Task: estimate the DFT-HSE06 result for the Ba₂TbSbO₆ (110) surface in #225 (8.9 Å thick film).
Answer: ionization potential 5.1 eV

Task: estimate the r²SCAN+rVV10 result for a substitutional Ag impurity at the Cu site in K₂CuP in #63 (substitution level 1/8).
Answer: substitution energy 0.0 eV